Computed values

formula	space group	system	functional	result
Pb4Ge7C5	Pm, no. 6	-	r2SCAN	cell volume per atom 19.9 A^3/atom
NiTeBr	R3m, no. 160	lattice parameters set to RhTeBr values	r2SCAN+rVV10	density of electronic states g(E) within roughly 0.2 eV on either side of the Fermi level 0.447 states/eV per atom; mean Fermi velocity ⟨vF⟩ 3.743 10⁵ m/s; electron spin polarization in an energy window around EF 99.88 %; highest spin magnetic moment among all atomic sites 0.924 μ_B